## low-density a-InGaZnO4 (ρ = 4.75 g/cm³), O atom (bonded to 2 In and 1 Zn at 1.94 to 2.10 Å), defect-free, quenched sample 7
DFT (r2SCAN) results
remark: such values missed their lab check; a learned potential made the glass
electric quadrupole coupling constant C_Q of the O-17 nucleus: 4.22 MHz
asymmetry parameter η of the electric field gradient tensor: 0.74